Q: What does PBE+D3(BJ) give for hexagonal NbWS4 (P-6m2, No. 187) (biaxial ε∥ = +1.5%, (0001) plane)?
A: The N(E) within ~0.2 eV of EF is 0.441 states/eV per atom, the strain energy Es is 6.300 meV per atom and the average in-plane stress (σxx + σyy)/2 (tensile > 0) is 3.896 GPa.

Task: estimate the DFT (LDA) result for face-centered cubic Al.
Answer: N(E) within ~0.2 eV of EF 0.390 states/eV per atom, Fermi velocity averaged over the Fermi surface 15.12 10⁵ m/s, Voigt–Reuss–Hill shear modulus 36.88 GPa, polycrystalline Young's modulus (Hill) 96.12 GPa, isotropic Poisson ratio (VRH) 0.303 and longitudinal wave velocity of the polycrystalline aggregate 6.801 km s⁻¹
As measured, it has a shear modulus of 25 GPa (fcc, 298 K), a Young's modulus of 70 GPa (bulk), a Poisson's ratio of 0.34 (face-centered cubic) and a longitudinal speed of sound of 6420 m/s (298 K, rolled).

Task: estimate the WC result for cubic ScAg2Mg (Fm-3m, No. 225) (biaxial ε∥ = -2.4%, (110) plane).
Answer: N(E) within ~0.2 eV of EF 0.657 states/eV per atom and Fermi velocity averaged over the Fermi surface 5.148 10⁵ m/s

Q: What does DFT (PBEsol) give for orthorhombic Pb3Ge5 (C222, No. 21)?
A: The N(E) within ~0.2 eV of EF is 0.453 states/eV per atom.